Simulation summary

Formula, Symmetry, System, Method, Remark, Surface energy σ [J m-2]
Dy₇O₉F₃, R3, (101̄0) surface, r2SCAN, -, 1.22
RbKPbSnBr2Cl4, P21/m, (10-1) surface, r2SCAN+rVV10, perhaps lowered by a distortion, 0.31
La3Dy3Cu2Si2S14, P3, (10-10) surface, r2SCAN+rVV10, -, 0.82
CuGa3O5, P-6m2, (11-20) surface, r2SCAN+U+rVV10, -, 1.39